compound; theory; remark; E^f[D^0] with N2 gas and solid Se as reservoirs [eV]
N_Se defect in a free-standing 2H-MoSe2 monolayer; HSE06 hybrid DFT; not checked against measurements; 1.89